gas-phase reaction Ga(NEtMe) → GaH + MeN=CHMe by r2SCAN-D4//PBE0-D3(BJ) (remark: not checked against measurements) → reaction enthalpy ΔHr at T = 298 K 165.1 kJ/mol
amorphous Ga-Zn oxide (Ga:Zn = 2:1), Ga atom (bonded to 4 O; 2.39 Å from the defect) at an O vacancy holding one H (charge -1; as H on metal; the missing O was bonded to 3 Ga; nearest metals Ga at 1.8 Å, Ga at 2.4 Å, Ga at 2.5 Å, Ga at 2.6 Å and Zn at 3.0 Å) by r²SCAN (remark: such values missed their lab check; a learned potential made the glass; metals trap two of the electrons, and in HSE06 such forms are almost never as stable as charge +1; the sign means little, as η is near 1) → ⁷¹Ga quadrupole coupling constant (C_Q) 11.3 MHz, electric field gradient asymmetry parameter 0.97
gas-phase reaction Si(CH3)3(NHSi(CH3)3) + cyclo[NHSiH2NHSiH2] → Si(CH3)3(cyclo[NSiH2NHSiH2]) + Si(CH3)3(NH2), second reactant: a molecular model of a silazane ring of two Si; surface modeled: silicon nitride by transition-state theory with Eckart tunneling on PBE0-D3(BJ)//ωB97X-D3(BJ) (remark: not checked against measurements; a structure keeps a stray imaginary mode) → log10 k at 100 °C (high-pressure limit, k in cm³ molecule⁻¹ s⁻¹) -34.8, log10 k at 200 °C (high-pressure limit, k in cm³ molecule⁻¹ s⁻¹) -30.9, log10 k at 300 °C (high-pressure limit, k in cm³ molecule⁻¹ s⁻¹) -28.4, log10 k at 400 °C (high-pressure limit, k in cm³ molecule⁻¹ s⁻¹) -26.6
surface reaction Ir(CH₂CHCH₂)(CO)₃* → Ir(CH₂CHCH)(CO)₃* + H* on the Si-terminated IrSi(011) surface (axes b < a < c) by harmonic transition-state theory on RPBE//rev-vdW-DF2 → log10(kf/s⁻¹) at 200 °C -2.8, log10(kf/s⁻¹) at 300 °C 0.1, log10(kf/s⁻¹) at 400 °C 2.2, log10 of the reverse rate constant in s⁻¹ at 300 °C, per site at unit coverages 2.0, common logarithm of the reaction probability per molecule striking the surface from the gas at 300 °C -12.0
gaseous Zr(CH2tBu)Cl3⁻, doublet, anion of: trichloro(neopentyl)zirconium by ωB97X-D3(BJ) → distance from central Zr to ligand C 2.266 angstrom, distance from central Zr to ligand Cl 2.444 angstrom, smallest angle between Zr–C and Zr–Cl bonds at the same Zr atom 97 deg, maximum C-Zr-Cl angle 123 deg, smallest angle between two Zr–Cl bonds at the same Zr atom 104 deg, maximum Cl-Zr-Cl angle 132 deg
isolated Mo adatom on Mo(110) with 0.25 ML of Pt substituted into the surface layer by PBEsol (remark: not checked against measurements; the added element's arrangement is assumed) → minimum activation energy for surface diffusion by hopping 1.045 eV, Ea for exchange with a surface atom 1.109 eV
diamond (carbon), substitutional oxygen, charge +2, no free-carrier scattering, 1e20 defects/cm³ by HSE06 (partly with r2SCAN force constants) + T-matrix and Boltzmann transport (remark: the same calculation in r2SCAN missed its lab check on dopants that give free carriers; from a small supercell, whose images affect the defect strongly) → phonon heat conductivity at a temperature of 200 K 1690 W/(m·K), phonon heat conductivity at a temperature of 400 K 731 W/(m·K), phonon heat conductivity at a temperature of 600 K 593 W/(m·K)
substitutional Sc on the Hf site with a paired O vacancy at the 180° domain boundary on the (010) plane in polar Pca2₁ Hf₀.₅Zr₀.₅O₂, with the tetragonal pattern reversed and the polar layers in register, which is locally Pbca, cations ordered in planes that alternate along c, charge +1, defect at (0, 0, 0) and (0.25, -0.25, 0.25) of the non-polar parent's cell, 3-fold O site, one defect per 53 Å² of wall by LDA on r2SCAN+rVV10 geometries (remark: not checked against measurements; uncorrected for its images' field, which can attract the wall) → binding energy of the defect to the domain wall, positive for attraction 0.003 eV, absolute energy difference between the two domains 0.001 eV
hafnium oxide (#29), hafnium–oxygen divacancy, charge -3, spin 1/2, on the O site with 3 Hf at a mean 2.10 Å, about C1 symmetry, nucleus: Hf with 6 O at 2.02 to 2.24 Å, with the most spin by HSE06 (remark: hardly checked against measurements for such a metal; the electron may be partly the host's own; the orbital term is left out, and may be large; the isotropic part lacks core polarization) → ¹⁷⁷Hf HFC principal value Aii (lowest in magnitude) 221 MHz, principal component of A(¹⁷⁷Hf) with the second-largest magnitude 225 MHz, ¹⁷⁷Hf principal hyperfine coupling constant (largest in magnitude) 256 MHz
α-alumina, rhodium dopant on an aluminum site, net spin 2 μB at charge +2 and 1 μB at charge +1 by r²SCAN (remark: from an extrapolated curve; such values missed their lab check) → reorganization energy in charge state +2, from the optimized geometry of charge state +1 0.71 eV, HR factor, q = +2, starting at the q = +1 geometry 8.5
quartz (silica) (#154), lithium at an interstitial site, charge 0, spin 1/2, about C1 symmetry, nucleus: Si with 4 O at 1.65 to 1.76 Å, with the most spin by r2SCAN on HSE06 geometries (remark: this charge is never the stable one; its structure isn't quite that of the measured centre; the isotropic part lacks core polarization) → ²⁹Si isotropic hyperfine coupling constant -1013 MHz, ²⁹Si dipolar hyperfine coupling T (A∥ = a_iso + 2T) -39.2 MHz
CF₃CHO/Rh(211) by RPBE//rev-vdW-DF2 (remark: the same calculation in rev-vdW-DF2 missed its lab check) → chemisorption or physisorption energy (negative if bound) -0.71 eV, formation energy with H₂O(g), CH₄(g), HF(g) and H₂(g) as reference species 4.60 eV
silver (#225), In_Ag–Pt_Ag defect pair, 108-site supercell, 4.14 Å apart, on lattice sites 4.11 Å apart, sharing 4 host neighbours by PBEsol on rescaled r2SCAN geometries (remark: the same calculation in r2SCAN missed its lab check on indium's pairs in Cu and Ag; may not be converged with the k-mesh) → binding energy of the complex (positive if association is favoured) -0.026 eV
amorphous Si₃N₄ with 4.3×10¹⁴ cm⁻² NH₂ and 4.3×10¹⁴ cm⁻² NH, reaction N-H* + MoO2Cl2 → N-MoO2Cl* + HCl at a full inhibitor layer of CF3C2H4SH (bound by CF3C2H4SH + NH2* → C3H4SF3* + NH3; 3.4 per nm²), 1.16 nm² cell by optB88-vdW//r2SCAN+rVV10 (remark: not checked against measurements; an unconfirmed saddle; its edge-sharing tetrahedra may be unusually reactive; one patch of a glass that a learned potential made; the slab has a lower form) → saddle-point energy relative to the isolated reactants 0.87 eV, activation barrier from the adsorbed state 1.52 eV
the gas-phase reaction ZnMe(CF3) → Zn(CF3) + Me by a collision-limit estimate on CCSD(T)//PBE0-D3(BJ) (remark: not checked against measurements) → common logarithm of an upper bound on the high-pressure-limit rate constant in s⁻¹ at 200 °C -17.7, common logarithm of an upper bound on the high-pressure-limit rate constant in s⁻¹ at 300 °C -11.5, common logarithm of an upper bound on the high-pressure-limit rate constant in s⁻¹ at 400 °C -7.1
Cl substituting for Si at the (114)[1-10] symmetric tilt grain boundary in C11b WSi2, one solute atom per 0.82 nm² by PBEsol (remark: not checked against measurements) → segregation energy at the most stable site, relative to a substitutional site in bulk WSi₂ (negative = favorable segregation) -1.73 eV